Computed values

| Compound | Case | Functional | Remark | Reaction energy for uptake of the ligand [eV] |
|---|---|---|---|---|
| sixfold-coordinated site on GaF3(01-12) | reaction Ga* + F* + Si(CH3)3(OCH3)(g) → Ga(OCH3)* + SiF(CH3)3(g) at a top Ga atom (originally bonded to 6 F), 2.01 nm^2 surface supercell | HSE06-D3(BJ)//r2SCAN+rVV10 | not checked against measurements; a state may be metastable | -0.74 |
| six-coordinate site of α-AlF3(01-12) | reaction AlH2* + F* + SiH4(g) → AlH3* + SiH3F(g) at a top Al atom (originally bonded to 6 F), 1.92 nm^2 surface supercell | ωB97M-V//r2SCAN+rVV10 | not checked against measurements | 1.13 |
| GaN(0001) with 3 Cl per 4 outermost Ga atoms | reaction Ga* + Cl* + HI(g) → GaI* + HCl(g) at a top Ga atom (originally bonded to 3 N and 2 Cl), 1.05 nm^2 surface supercell | ωB97M-V//r2SCAN+rVV10 | not checked against measurements; the polar slab has an unscreened field | -0.27 |
| AgCl(100) | reaction Ag* + Cl* + C2H6(g) → Ag(C2H5)* + HCl(g) at a top Ag atom (originally bonded to 4 Cl), 1.81 nm^2 surface supercell | rev-vdW-DF2//r2SCAN+rVV10 | not checked against measurements; a state may be metastable; the whole slab distorted, so it may not be the real surface | 1.64 |
| fluorinated monoclinic HfO2(-111), with 18.3 F per nm² | reaction Hf(OH)* + F* + H2O(g) → Hf(OH)2* + HF(g) at a top Hf atom (originally bonded to 6 F; already out on the surface, 6.3 Å from its lattice site), in a rebuilt form of the surface, 1.31 nm² cell | RPBE//r2SCAN+rVV10 | not checked against measurements; the surface has many rebuilt forms, and lower ones may exist; the surface is metastable, as it has a lower form | 0.31 |
| β-ZrF4(100) plus one ZrF4 formula unit | reaction Zr(OiPr)3* + F* + iPrOH(g) → Zr(OiPr)4* + HF(g) at the added Zr atom (originally bonded to 6 F), 1.54 nm^2 surface supercell | RPBE//r2SCAN+rVV10 | not checked against measurements; a state may be metastable | 0.44 |